At the harmonic transition-state theory on r2SCAN+rVV10//rev-vdW-DF2 level, EtCp(ads) + O(ads) → cyclo[C(CHCH3)CHCHCHCH](ads) + OH(ads) on Mo(110) (remark: the same calculation in rev-vdW-DF2 missed its lab check on barriers) shows a log₁₀(k1/s⁻¹), forward step, per site with θ = 1 for each adsorbed reactant, T = 200 °C of 2.2, a log₁₀(k1/s⁻¹), forward step, per site with θ = 1 for each adsorbed reactant, T = 300 °C of 4.1, a log₁₀(k1/s⁻¹), forward step, per site with θ = 1 for each adsorbed reactant, T = 400 °C of 5.4 and a log10 of the reverse rate coefficient in s⁻¹ per surface site at 300 °C, for unit coverages of the reacting species of 7.4. At the harmonic transition-state theory on RPBE//rev-vdW-DF2 level, the reaction CH3CHCH2* → CH2CHCH2* + H* on Ir(211) precovered with 3.7 O per nm² (1.09 nm² cell) (remark: the barrier may be too high, as the path starts above the reactants' lowest state) shows a log10 of the rate constant of the forward reaction in s⁻¹ at 200 °C of 5.7, a log10 of the rate constant of the forward reaction in s⁻¹ at 300 °C of 6.9, a log10 of the rate constant of the forward reaction in s⁻¹ at 400 °C of 7.7 and a log10 of the reverse rate coefficient in s⁻¹ per surface site at 300 °C, for unit coverages of the reacting species of 8.2.